First-principles data

r²SCAN+rVV10 run on CsGdZnTeSe2 (Cmcm) finished: Gd quadrupolar coupling magnitude = 303 MHz, highest ν_NQR(Gd) = 156 MHz, V_zz(Zn) = -3.15 ×10²¹ V/m², zinc electric field gradient (EFG) asymmetry parameter = 0.73, Zn quadrupolar coupling magnitude = 9.29 MHz, highest ν_NQR(Zn) = 2.57 MHz
DFT-r2SCAN run on Pd5PtCu6 (C2/m) finished: real part of the relative permittivity at 633 nm = -11, absorptive part ε_2 of the complex permittivity for 633 nm light = 18